GaAlSb2 (space group R3m), Zn on the Ga site (ZnGa), 1 in 7; DFT-PBE; lattice parameter along the a axis: 4.385 Å; c lattice constant: 21.64 Å; doped-site bond distance d_avg, averaged over the 4 nearest neighbours: 2.659 Å; relative variation of the volume per atom: -0.368 %
Ti4CdAlC2 (space group P-6m2), neutral vacancy on the Cd sublattice (VCd), 32-atom cell, from the pure elements; DFT-PBE (remark: doubtful: it includes the strain energy of another functional's geometry); formation energy E_f: 1.9 eV
Zn2InAl3O8 (space group Cm); MACE-MPA-0+D3(BJ) (machine-learned potential); V/N: 11 Å³/atom
titanium disilicide, (001) surface slab, about 11 Å thick; DFT (LDA); average DOS within approximately ±0.2 eV of the Fermi level: 0.589 states/eV per atom
Na2CdCl4 (space group Pbam), neutral vacancy on the Na sublattice (VNa), 28-atom cell; DFT-PBEsol; mean outward displacement of first-shell atoms from the defect site: 0.083 Å; maximum host-atom displacement: 0.294 Å
W2Mo3 (space group C2/m); PET-OMat-S (machine-learned potential); V/N: 16 Å³/atom
calcium metavanadate (space group C2/m), (110) face, 6.9 Å film; DFT-PBEsol; computed smallest valence-to-conduction band gap at the same k-point: 2.751 eV
Sn3Ge4Si2C (space group Cm); DFT-PBEsol; V/N: 23 Å³/atom
SrPbGeO4 (space group P212121); SevenNet-l3i5 (machine-learned potential); formation energy: -2.0 eV atom⁻¹
SnCuO2, 2D form; DFT-PBE; lattice parameter along the a axis: 3.840 Å; vertical height h between the lowest and highest atoms: 1.545 Å
Zr3Se2S4, sheet; GFN1-xTB (tight binding) (remark: doubtful: the cell and its end members may not have kept one structure); ΔE_mix vs. isostructural 2D ZrSe2 and 2D ZrS2: -18.38 meV per atom
cubic zinc telluride; DFT-r2SCAN; lattice parameter along the a axis: 6.112 Å; crystallographic density D_x: 5.615 g/cm3; mean NN distance: 2.646 Å; shortest interatomic distance: 2.646 Å; vs observed: a = 6.09 Å (zincblende, 300 K), density 5.7 g/cm³ (zincblende)
AgCuAl2O4 (space group P-6m2); DFT-PBE; Hill shear modulus: 67.09 GPa; Hill-averaged Young's modulus: 176.7 GPa; elastic constant C11: 281.1 GPa; elastic constant C12: 77.46 GPa; elastic constant C13: 72.16 GPa
titanium(III) nitride (space group I4/mmm), S on the N site (SN), under -0.75% of biaxial strain in the (001) plane, 1 in 16; PET-OMAD-S (machine-learned potential); substitution energy: 3.2 eV
SrBiSbO6 (space group P312); WC; Hill shear modulus: 39.22 GPa; Hill-averaged Young's modulus: 102.5 GPa; frequency of the highest optical mode at Γ in the computed cell: 598.0 1/cm; Poisson's ratio from the Hill-averaged bulk and shear moduli: 0.307; longitudinal sound velocity v_l (polycrystalline): 4.808 km/s; transverse sound velocity v_t of the polycrystalline aggregate: 2.537 km/s
PtCuSn2 (space group Pnnm), (010) face, 7.0 Å film; DFT-PBEsol; mean NN distance: 2.611 Å; extent of the slab's atomic coordinates along the surface normal: 5.433 Å; shortest interatomic distance: 2.586 Å